Compound; Symmetry; System; Theory; Remark; Result
SrAu2PdGe; Imm2; -; HSE06 hybrid DFT; -; mean atomic volume 21 Å^3/atom
AuNiIn; F-43m; -; r2SCAN meta-GGA; -; heat of formation 0.1 eV per atom
Ca3Zn3Bi2SbH3; R3, no. 146; -; DFT (PBEsol); -; electron effective mass 0.22 m_e
TaAu2; I4/mmm, no. 139; -; r2SCAN meta-GGA; -; mean atomic volume 17 Å^3/atom
WPt5; P-62m; +2% uniaxial strain along [1-100]; DFT (PBEsol); -; "N(E) within ~0.2 eV of E_F 1.075 states/eV per atom; strain energy 4.962 meV/atom; σ_uniaxial (tensile > 0) 5.091 GPa"
Ca3In3S3ICl2; Cm, no. 8; -; LAK; doubtful: it includes the strain energy of another functional's geometry; heat of formation -1.7 eV per atom
MoAsP; Pmn2_1, no. 31; -; TM; -; mean atomic volume 17 Å^3/atom
ordered Ta0.75Nb0.25W; Cmmm, no. 65; -; optB88-vdW; -; N(E) within ~0.2 eV of E_F 0.741 states/eV per atom